DFT results

Calculations on tetragonal La₁₆Si₁₁Sb (121) (P4̄) with r²SCAN yield a surface energy γ of 1.0 J/m2.